crystal; space group; case; lab value; method; remark; result
trigonal HfSeTe; P3m1, No. 156; freestanding sheet, 1 monolayer; -; r²SCAN+rVV10; doubtful: it includes the strain energy of another functional's geometry; formation energy -1.2 eV per atom
D022 zirconium trialuminide; -; (100) surface, d_slab = 7.9 Å; -; PET-OMAD-S (machine-learned potential); -; surface energy 1.8 J/m²
La2C3; I-43d; neutral C interstitial, 40-atom cell; -; PBE; -; largest shift of a host atom 0.394 Å
cubic Cd₃Pd; Pm-3m, No. 221; (111) surface, d_slab = 9.6 Å; -; PBE; doubtful: it includes the strain energy of another functional's geometry; surface energy 0.5 J/m²
yellow thallium iodide; -; freestanding sheet, 4 monolayers; TlI (Cmcm): electron affinity = 3 eV (p-type); rev-vdW-DF2; -; electron affinity 3.1 eV
rock-salt TaC; Fm-3m; (110) surface, 4.7 Å film; TaC (phase not stated): mean surface energy = 1.29 J/m² (1373 K); PBEsol; -; surface energy 3.8 J/m²
monoclinic VTi₅N₆; C2/m, No. 12; (100) surface, d_slab = 18.8 Å; -; r2SCAN; -; surface energy 1.3 J/m²
Ti2CoCuSb2; R3m; (11-20) surface, 6.3 Å film; -; r2SCAN; doubtful: it includes the strain energy of another functional's geometry; surface energy 1.1 J/m²
NaLiIn2Te4; I422; -; -; PET-MAD-S 1.6 (machine-learned potential); -; formation energy -0.7 eV per atom
hexagonal Ge₃Si₃N₈; P-6, No. 174; S on the N site (S_N) (next to 3 Si), 1 of 16 replaced; -; r2SCAN; -; "lattice constant a 8.058 Å; lattice constant c 2.997 Å; mean distance from the doped site to its 3 nearest neighbours 2.130 Å; change in volume per atom 6.292 %"
CaGa2As2; R-3m; (11-20) surface, 8.1 Å film; -; PBEsol; doubtful: it includes the strain energy of another functional's geometry; surface energy 0.8 J/m²
tetragonal IrNi₃Ge₂Si₂; I4mm, No. 107; (100) surface, d_slab = 9.3 Å; -; r2SCAN; -; density of states within about 0.2 eV of the Fermi level 0.388 states/eV per atom
trigonal SbTe₂; P-3m1, No. 164; Si on the Sb site (Si_Sb), 1 of 9 replaced; -; PBEsol; -; density of states within about 0.4 eV of the Fermi level 0.615 states/eV per atom
orthorhombic WNbSSe₃; Pmm2, No. 25; Ta on the Nb site (Ta_Nb) (next to 4 S and 2 Se), 1 of 4 replaced; -; PET-OMat-S (machine-learned potential); doubtful: it includes the strain energy of another functional's geometry; substitution energy 0.1 eV
monoclinic GaK₃P₂; C2/c, No. 15; (110) surface, d_slab = 14.6 Å; -; optB88-vdW; -; theoretical band gap 1.0 eV
monoclinic W₂NbCN₂; C2, No. 5; -; -; PET-OMAD-S (machine-learned potential); without LO-TO splitting; highest zone-center phonon 660 cm⁻¹